Calculated properties

revPBE gives the GaAl2As3(100) surface (I-4m2, no. 119) (8.1 Å thin film) an ionization potential (IP) of 5.04 eV.
GGA-PBE gives a neutral vacant gallium site (site 1 of 2) in ordered In0.25Ga0.25Al0.5N (Cm, no. 8) (cell size N_atoms = 32) a total spin moment ms of the cell of 3 μB and a largest atomic spin magnetic moment of 0.488 μB.